[r2SCAN] KCuP [No. 194]: theoretical density = 3.28 g/cm³, decomposition energy ΔEd (compound minus competing phases) = 92 meV atom⁻¹, atomization energy per atom = 3.04 eV atom⁻¹, Fermi-level density of states = 0.65 per eV per atom